DFT results

* aqueous oxidation of the Si-H bond of SiH-H on an edge of a ten-atom cage cut from silicon and capped with H, as on a (100) face (a cluster model of silicon) by peracetic acid, extra explicit H2O: 3, etchant: 1 mol/L, reaction type: multistep oxidation: r2SCAN-D4/SMD//B3LYP-D4 (remark: this method missed its lab check) ΔG‡ at 25 °C (maximum rise in G from the reactants or any prior minimum) 84.9 kJ mol⁻¹, log10 of the Eyring rate constant per bond (s⁻¹) at 25 °C and 1 M etchant -2.1
* Ga–O bond cleavage in GaF2(H2O)-OGa(OH)2(H2O) (a cluster model of Ga2O3) by F⁻ in aqueous solution, 3 extra explicit H2O, [etchant] = 1 M, incoming ligand coordinates to the metal first: ωB97M-V/SMD//B3LYP-D4 (remark: this method missed its lab check; the metal has fewer neighbors than in many solids, so may react far more easily than its film; the metal may hold too few waters; ωB97M-V's barriers on metals are below measured ones; forms with a further bridge, which can be much lower, were left out) ΔG‡ at 25 °C (maximum rise in G from the reactants or any prior minimum) 31.5 kJ mol⁻¹, log10 of the Eyring rate constant per bond (s⁻¹) at 25 °C and 1 M etchant 7.3
* Sn–O bond cleavage in Sn(OH)2F-OSn(OH)3 (a cluster model of SnO2) by F⁻ in aqueous solution, 3 extra explicit H2O, [etchant] = 1 M, incoming ligand coordinates to the metal first: ωB97M-V/SMD//B3LYP-D4 (remark: this method missed its lab check; the metal has fewer neighbors than in many solids, so may react far more easily than its film; the metal may hold too few waters; ωB97M-V's barriers on metals are below measured ones; forms with a further bridge, which can be much lower, were left out) ΔG‡ at 25 °C (maximum rise in G from the reactants or any prior minimum) 51.9 kJ mol⁻¹, log10 of the Eyring rate constant per bond (s⁻¹) at 25 °C and 1 M etchant 3.7
* aqueous cleavage of the Si-O bond of Si(CH3)2-O in the ring Si(CH3)2O(SiH2O)2 (a cluster model of a low-k organosilicate) by water (helped by H3PO4), 3 extra explicit H2O, [etchant] = 1 M, direct route, no adduct: ωB97M-V/C-PCM//B3LYP-D4 (remark: this method missed its lab check) ΔG‡ at 25 °C (maximum rise in G from the reactants or any prior minimum) 99.1 kJ mol⁻¹, log10 of the Eyring rate constant per bond (s⁻¹) at 25 °C and 1 M etchant -4.6
* the aqueous cleavage of the Ge-Te bond of GeH2(OH)-TeGeH3 (a cluster model of GeTe) by acid hydrolysis with H3O⁺, 3 further explicit waters, etchant at 1 mol/L, an alternative to the lowest path found, associative path: ωB97M-V/C-PCM//B3LYP-D4 (remark: this method missed its lab check; probably too high, as the hydronium must stay beside the bond) ΔG‡ at 25 °C (maximum rise in G from the reactants or any prior minimum) 134.1 kJ mol⁻¹
* the aqueous cleavage of the In-N bond of [In(OH)3-NH2]⁻ (a cluster model of InN in an alkali) by HF with H3O⁺, 3 further explicit waters, etchant at 1 mol/L, its parts already together, a path on which the metal first binds the new group: ωB97M-V/C-PCM//B3LYP-D4 (remark: this method missed its lab check; the metal has fewer neighbors than in many solids, so may react far more easily than its film; the metal may hold too few waters; ωB97M-V's barriers on metals are below measured ones) ΔG‡ at 25 °C (maximum rise in G from the reactants or any prior minimum) 49.6 kJ mol⁻¹, log10 of the Eyring rate constant per bond (s⁻¹) at 25 °C and 1 M preassociated etchant 4.1
* oxidation by aqueous H2O2 of the Si–Si bond in silicon modeled as a SiH(SiH3)2–SiH3 cluster, extra explicit H2O: 3, etchant: 1 mol/L, reaction type: multistep oxidation: DLPNO-CCSD(T)/CBS//B3LYP-D4 plus ωB97M-V/SMD solvation (remark: this method missed its lab check) ΔG‡ at 25 °C (maximum rise in G from the reactants or any prior minimum) 137.5 kJ mol⁻¹, log10 of the Eyring rate constant per bond (s⁻¹) at 25 °C and 1 M etchant -11.3
* aqueous cleavage of the Si-H bond of Si(OSiH3)3-H (a cluster model of silicon's native oxide) by HF with HCl, 3 extra explicit H2O, [preassociated etchant] = 1 M, associative mechanism: ωB97M-V/SMD//B3LYP-D4 (remark: this method missed its lab check) ΔG‡ at 25 °C (maximum rise in G from the reactants or any prior minimum) 85.9 kJ mol⁻¹, log10 of the Eyring rate constant per bond (s⁻¹) at 25 °C and 1 M preassociated etchant -2.3
* aqueous cleavage of the B-O bond of B(OH)2-OSi(OH)3 (a cluster model of borosilicate glass) by HF with acetic acid, 3 extra explicit H2O, [preassociated etchant] = 1 M, associative mechanism: PBE0-D3(BJ)/SMD//B3LYP-D4 (remark: this method missed its lab check) ΔG‡ at 25 °C (maximum rise in G from the reactants or any prior minimum) 40.6 kJ mol⁻¹, log10 of the Eyring rate constant per bond (s⁻¹) at 25 °C and 1 M preassociated etchant 5.7
* the aqueous cleavage of the Si-O bond of Si(OH)3-OSiH3 (a cluster model of SiO2) by OH⁻, 1 further explicit water, etchant at 1 mol/L, associative path: LC-ωPBE-D3(BJ)/SMD//B3LYP-D4 (remark: this method missed its lab check; with so few waters the separated reactants lie too high, so the etchant seems too reactive) ΔG‡ at 25 °C (maximum rise in G from the reactants or any prior minimum) 51.8 kJ mol⁻¹, log10 of the Eyring rate constant per bond (s⁻¹) at 25 °C and 1 M etchant 3.7
* the aqueous cleavage of the Si-H bond of Si(GeH3)2(SiH3)-H (a cluster model of SiGe) by HF2⁻, 3 further explicit waters, etchant at 1 mol/L, associative path: PBE0-D3(BJ)/SMD//B3LYP-D4 (remark: this method missed its lab check) ΔG‡ at 25 °C (maximum rise in G from the reactants or any prior minimum) 91.1 kJ mol⁻¹, log10 of the Eyring rate constant per bond (s⁻¹) at 25 °C and 1 M etchant -3.2
* Si–Ge bond oxidation in SiF3-GeH3 (SiGe model cluster) by aqueous HO2⁻, extra explicit H2O: 3, etchant: 1 mol/L, reaction type: multistep oxidation: ωB97M-V/SMD//B3LYP-D4 (remark: this method missed its lab check; ωB97M-V's barriers for Ge and SiGe are far above those from measured etch rates) ΔG‡ at 25 °C (maximum rise in G from the reactants or any prior minimum) 43.4 kJ mol⁻¹, log10 of the Eyring rate constant per bond (s⁻¹) at 25 °C and 1 M etchant 5.2
* the aqueous cleavage of the Si-N bond of Si(NH2)3-N(SiH3)2 (a cluster model of silicon nitride) by HF with acetic acid, 3 further explicit waters, etchant at 1 mol/L, its parts already together, an alternative to the lowest path found, associative path: LC-ωPBE-D3(BJ)/SMD//B3LYP-D4 (remark: this method missed its lab check; ωB97M-V's Si-N barriers are far below those from measured etch rates) ΔG‡ at 25 °C (maximum rise in G from the reactants or any prior minimum) 88.7 kJ mol⁻¹
* rupture of the Si–N linkage of Si(NH2)F2–N(SiH3)2 (a molecular model of silicon nitride) on reaction with the F⁻ ion in water, microsolvated by 3 extra waters, 1 mol/L etchant, associative route, not the most favorable path found: r2SCAN-D4/SMD//B3LYP-D4 (remark: this method missed its lab check; ωB97M-V's Si-N barriers are far below those from measured etch rates) ΔG‡ at 25 °C (maximum rise in G from the reactants or any prior minimum) 62.0 kJ mol⁻¹
* aqueous etch step in which water breaks the Ge-H bond of SiGe (modeled as the cluster GeH2(SiH3)-H), direct pathway with no adduct intermediate, in pure water, 3 extra water molecules treated explicitly: LC-ωPBE-D3(BJ)/SMD//B3LYP-D4 (remark: this method missed its lab check; ωB97M-V's barriers for Ge and SiGe are far above those from measured etch rates) ΔG‡ at 25 °C (maximum rise in G from the reactants or any prior minimum) 189.5 kJ mol⁻¹, decadic logarithm of the Eyring–Polanyi rate per bond in s⁻¹ at 25 °C in neat water -20.4
* aqueous-phase Si–H hydrolysis of SiHF2-H by H2O, alternative associative route rather than the lowest found, in neat water with 3 additional explicit waters: r2SCAN-D4/SMD//B3LYP-D4 (remark: this method missed its lab check; rough, as a constrained structure stands in for a saddle) ΔG‡ at 25 °C (maximum rise in G from the reactants or any prior minimum) 44.5 kJ mol⁻¹
* the aqueous cleavage of the In-O bond of InF2(H2O)-OIn(OH)2(H2O) (a cluster model of In2O3) by HF2⁻, 3 further explicit waters, etchant at 1 mol/L, a path on which the metal first binds the new group: ωB97M-V/C-PCM//B3LYP-D4 (remark: this method missed its lab check; the metal has fewer neighbors than in many solids, so may react far more easily than its film; the metal may hold too few waters; ωB97M-V's barriers on metals are below measured ones; forms with a further bridge, which can be much lower, were left out) ΔG‡ at 25 °C (maximum rise in G from the reactants or any prior minimum) 62.4 kJ mol⁻¹, log10 of the Eyring rate constant per bond (s⁻¹) at 25 °C and 1 M etchant 1.9
* HF2⁻-induced rupture of the Si–O linkage of Si(OH)2F-OH in aqueous medium, with 3 extra explicit water molecules and 1 M etchant, via an associative route: LC-ωPBE-D3(BJ)/SMD//B3LYP-D4 (remark: this method missed its lab check) ΔG‡ at 25 °C (maximum rise in G from the reactants or any prior minimum) 36.0 kJ mol⁻¹, log10 of the Eyring rate constant per bond (s⁻¹) at 25 °C and 1 M etchant 6.5
* aqueous oxidation of the Si-C bond of Si(OH)3-CH2SiH3 (a cluster model of SiC or SiCO) by H2O2, extra explicit H2O: 3, etchant: 1 mol/L, reaction type: multistep oxidation: LC-ωPBE-D3(BJ)/SMD//B3LYP-D4 (remark: this method missed its lab check) ΔG‡ at 25 °C (maximum rise in G from the reactants or any prior minimum) 184.9 kJ mol⁻¹, log10 of the Eyring rate constant per bond (s⁻¹) at 25 °C and 1 M etchant -19.6
* aqueous oxidation of the Ge-Ge bond of Ge(SiH3)2(OH)-GeH3 (a cluster model of SiGe) by HO2⁻, oxidation by a one-step mechanism, 1 mol dm⁻³ etchant, 3 explicit water molecules added: LC-ωPBE-D3(BJ)/SMD//B3LYP-D4 (remark: this method missed its lab check; ωB97M-V's barriers for Ge and SiGe are far above those from measured etch rates) ΔG‡ at 25 °C (maximum rise in G from the reactants or any prior minimum) 105.7 kJ mol⁻¹, log10 of the Eyring rate constant per bond (s⁻¹) at 25 °C and 1 M etchant -5.7
* H3PO4-mediated Si–N bond cleavage in the Si(NH2)3-N(SiH3)2 cluster model of SiN_x in water, with 3 extra explicit water molecules and 1 M etchant, via an associative route: ωB97M-V/SMD//B3LYP-D4 (remark: this method missed its lab check; probably overstates the barrier, as another protonated group would leave first; ωB97M-V's Si-N barriers are far below those from measured etch rates) ΔG‡ at 25 °C (maximum rise in G from the reactants or any prior minimum) 73.1 kJ mol⁻¹, log10 of the Eyring rate constant per bond (s⁻¹) at 25 °C and 1 M etchant 0.0
* aqueous cleavage of the Si-O bond of Si(CH3)-O at a corner of the cage Si4O6, whose other corners bear H (a cluster model of a low-k organosilicate) by F⁻, with 3 extra explicit water molecules and 1 M etchant, via an associative route: PBE0-D3(BJ)/SMD//B3LYP-D4 (remark: this method missed its lab check) ΔG‡ at 25 °C (maximum rise in G from the reactants or any prior minimum) 49.1 kJ mol⁻¹, log10 of the Eyring rate constant per bond (s⁻¹) at 25 °C and 1 M etchant 4.2
* the aqueous cleavage of the Ge-Si bond of Ge(SiH3)(OH)2-SiH3 (a cluster model of SiGe) by HF with H3O⁺, 3 further explicit waters, etchant at 1 mol/L, its parts already together, associative path: ωB97M-V/SMD//B3LYP-D4 (remark: this method missed its lab check; ωB97M-V's barriers for Ge and SiGe are far above those from measured etch rates) ΔG‡ at 25 °C (maximum rise in G from the reactants or any prior minimum) 161.9 kJ mol⁻¹, log10 of the Eyring rate constant per bond (s⁻¹) at 25 °C and 1 M preassociated etchant -15.6
* the aqueous cleavage of the Hf-O bond of Hf(OH)3-OSi(OH)3 (a cluster model of a silicate of Hf) by HF with H3O⁺, 3 further explicit waters, etchant at 1 mol/L, its parts already together, a path on which the metal first binds the new group: LC-ωPBE-D3(BJ)/SMD//B3LYP-D4 (remark: this method missed its lab check; the metal has fewer neighbors than in many solids, so may react far more easily than its film; the metal may hold too few waters; ωB97M-V's barriers on metals are below measured ones; forms with a further bridge, which can be much lower, were left out) ΔG‡ at 25 °C (maximum rise in G from the reactants or any prior minimum) 65.5 kJ mol⁻¹, log10 of the Eyring rate constant per bond (s⁻¹) at 25 °C and 1 M preassociated etchant 1.3
* Ge-Si hydrolysis step in acidic wet etching of SiGe (modeled by the GeH2(SiH3)-SiH3 cluster) with aqueous H3O⁺, 3 extra explicit H2O, [etchant] = 1 M, direct route, no adduct: LC-ωPBE-D3(BJ)/SMD//B3LYP-D4 (remark: this method missed its lab check; ωB97M-V's barriers for Ge and SiGe are far above those from measured etch rates) ΔG‡ at 25 °C (maximum rise in G from the reactants or any prior minimum) 210.9 kJ mol⁻¹, log10 of the Eyring rate constant per bond (s⁻¹) at 25 °C and 1 M etchant -24.1
* aqueous cleavage of the Ge-H bond of GeH(GeH3)2-H (a cluster model of germanium) by HF2⁻ with NH4⁺, direct mechanism with no adduct intermediate, 3 additional explicit waters, preformed etchant complex at 1 mol/L: PBE0-D3(BJ)/SMD//B3LYP-D4 (remark: this method missed its lab check; ωB97M-V's barriers for Ge and SiGe are far above those from measured etch rates) ΔG‡ at 25 °C (maximum rise in G from the reactants or any prior minimum) 130.8 kJ mol⁻¹, log10 of the Eyring rate constant per bond (s⁻¹) at 25 °C and 1 M preassociated etchant -10.1
* aqueous cleavage of the Ga-O bond of Ga(OH)2(H2O)-OZn(OH)(H2O)2 (a cluster model of an oxide of In, Ga, Zn or Sn, such as IGZO or ITO) by OH⁻, with 3 extra water molecules treated explicitly, 1 mol L⁻¹ etchant, via hydrolysis: PBE0-D3(BJ)/SMD//B3LYP-D4 (remark: this method missed its lab check; the metal has fewer neighbors than in many solids, so may react far more easily than its film; the metal may hold too few waters; ωB97M-V's barriers on metals are below measured ones; forms with a further bridge, which can be much lower, were left out) ΔG‡ at 25 °C (maximum rise in G from the reactants or any prior minimum) 41.6 kJ mol⁻¹, log10 of the Eyring rate constant per bond (s⁻¹) at 25 °C and 1 M etchant 5.5
* aqueous oxidation of the Si-Si bond of SiH2-SiH2 in the ring SiH2(SiH2)4 (a cluster model of amorphous silicon) by HO2⁻, 3 addl. explicit H2O, 1 M etchant, alt. path (not lowest found), stepwise oxidation: ωB97M-V/C-PCM//B3LYP-D4 (remark: this method missed its lab check) ΔG‡ at 25 °C (maximum rise in G from the reactants or any prior minimum) 46.1 kJ mol⁻¹
* HF2⁻ attack in water that cleaves the Ge–O bond of Ge(OH)2F-OSiH3 (a molecular model of SiGe oxide), with 3 extra explicit water molecules and 1 M etchant, via an associative route: PBE0-D3(BJ)/SMD//B3LYP-D4 (remark: this method missed its lab check) ΔG‡ at 25 °C (maximum rise in G from the reactants or any prior minimum) 35.5 kJ mol⁻¹, log10 of the Eyring rate constant per bond (s⁻¹) at 25 °C and 1 M etchant 6.6
* the aqueous cleavage of the Si-N bond of Si(NH2)2F-NHSiH3 (a cluster model of silicon nitride) by OH⁻, 2 further explicit waters, etchant at 1 mol/L, associative path: DLPNO-CCSD(T)/CBS//B3LYP-D4 plus ωB97M-V/SMD solvation (remark: this method missed its lab check; ωB97M-V's Si-N barriers are far below those from measured etch rates) ΔG‡ at 25 °C (maximum rise in G from the reactants or any prior minimum) 53.4 kJ mol⁻¹, log10 of the Eyring rate constant per bond (s⁻¹) at 25 °C and 1 M etchant 3.4
* Si-O cleavage by aqueous HO2⁻ (O-O bond preserved) in a Si(OSiH3)F2-OSiH3 cluster representing SiO2, with 3 extra explicit water molecules and 1 M etchant, via an associative route: PBE0-D3(BJ)/SMD//B3LYP-D4 (remark: this method missed its lab check) ΔG‡(25 °C, largest rise from reactants or any earlier minimum, incl. off-path) 67.7 kJ mol⁻¹, log10 of the Eyring rate constant per bond (s⁻¹) at 25 °C and 1 M etchant 0.9
* cleavage of the Ge–H bond in the Ge(SiH3)F2–H cluster model of SiGe by OH⁻ in aqueous solution, with 3 extra explicit water molecules and 1 M etchant, via an associative route: PBE0-D3(BJ)/SMD//B3LYP-D4 (remark: this method missed its lab check; rough, as its top isn't a saddle; ωB97M-V's barriers for Ge and SiGe are far above those from measured etch rates) ΔG‡ at 25 °C (maximum rise in G from the reactants or any prior minimum) 123.1 kJ mol⁻¹, log10 of the Eyring rate constant per bond (s⁻¹) at 25 °C and 1 M etchant -8.8